formula & space group & case & theory & result \\
\hline
BiGaTe & Cm & - & r²SCAN+rVV10 and r²SCAN & stiffness coefficient c$_{44}$ 19.3 GPa; stiffness coefficient c$_{55}$ 12.0 GPa; stiffness coefficient c$_{66}$ 7.6 GPa; stiffness coefficient c$_{15}$ 0.7 GPa; stiffness coefficient c$_{25}$ -3.2 GPa; stiffness coefficient c$_{35}$ -9.3 GPa \\
AlCr2VO6 & R3 & at 300 K & r²SCAN+U & cubic anharmonic force as a percentage of the harmonic force at classical thermal displacements 13; four-phonon percentage of the total scattering rate of heat-carrying phonons 2; percentage contribution of tunneling to thermal conductivity 1 \\